Computed values

1. Zr5Sn3B (space group P63/mcm): PBEsol, quasi-harmonic to first order PBEsol mean coefficient of linear thermal expansion (CLTE) between 300 and 1000 K 8.2 ×10⁻⁶ K⁻¹, direction-averaged linear CTE at 300 K from PBEsol 7.8 ×10⁻⁶ K⁻¹, thermodynamic Gruneisen parameter γ<sub>th</sub> from PBEsol at T = 300 K 1.44, α<sub>V</sub> B<sub>T</sub> (300 K, PBEsol) 2.80 MPa/K